Task: estimate the r²SCAN+D3(BJ) result for CuGaW2O8 [P2, #3] (uniaxial [001] strain of -3.6%, laterally clamped).
Answer: strain energy 14.89 meV per atom and σ (uniaxial, tension positive) -12.87 GPa